Computed values

r2SCAN+rVV10 gives a neutral Ta vacancy in TaPNCl7 (space group P21/c) (Ta-rich) a unrelaxed formation energy of 15.12 eV and a change of net moment of 1 μB.